Calculated properties

HSE06@PBE gives monoclinic GeSiO4 [P21, monoclinic] (+1.5% (001) biaxial strain) a computed min. direct gap of 5.878 eV.